Within DFT (PBEsol), the (100) surface of ThCr2Si2-type SrCo2Si2 (space group I4/mmm) (7.8 Å film) is found to have a work function φ of 3.9 eV. Within hybrid DFT (HSE06), the (001) Sc6Ru5Ge surface (space group Immm) (20.2 Å thick) is found to have a work function φ of 4.0 eV. Within WC, a sheet of Nb2MoS6 is found to have a work function φ of 6.1 eV. the (010) orthorhombic CoSe2 surface (11.4 Å thick) was studied in DFT-LDA, where its work function φ equals 5.4 eV.